crystal, symmetry, system, theory, remark, result
Rb2HgSiSe4, I-42m, constrained to the K2HgSiSe4 lattice, r2SCAN, -, wavenumber of the lowest-lying optical phonon at the Brillouin zone centre (negative if imaginary) 34.94 cm^-1
Zr4CO, P2/m, -, MACE-MPA-0 (machine-learned potential), without LO-TO splitting, highest Γ-point phonon frequency 495 cm^-1
Lu3AuO6, P-1, -, rev-vdW-DF2, doubtful, directional harmonic mean hole mass ⟨1/mh*⟩⁻¹ 1.689 m_0
NiCu3, Pmmm, -, EAM (force field), -, energy difference ΔE with respect to the I4/mmm phase 6.50 meV/atom
Mo2IrNi, P4/mmm, -, rMS-RPBEl, -, formation enthalpy -0.15 eV atom⁻¹
Ga3Al2P3Sb2, Imm2, (001) in-plane biaxial strain of -3%, PBE0, -, calculated band gap 1.27 eV
ScPd5Sb, P4/mmm, -, mBEEF, -, average DOS within approximately ±0.2 eV of the Fermi level 0.191 states/eV per atom
Co2GaAl, P4/mmm, -, PBEsol, -, volume per atom 11.3 Å^3/atom
KNbO3, Amm2, -, HSE06, -, calculated direct band gap 4.236 eV
KB2TaO6, R-3, -, SevenNet-l3i5 (machine-learned potential), -, bulk modulus B0 47 GPa
Ca3SnTe4, Pm-3m, -, SG4, -, bulk modulus B0 42 GPa
MgO4, P2/m, -, LDA, -, volume per atom 10.7 Å^3/atom